Simulation summary

compound  symmetry  functional  remark  E<sub>mix</sub> (ref. Cd<sub>2</sub>HgO<sub>3</sub> and Zn<sub>2</sub>HgO<sub>3</sub>, both R-3m) [meV atom⁻¹]
ZnCd3Hg2O6  Cm  BEEF-vdW  doubtful: the cell and its end members may not have kept one structure  17.81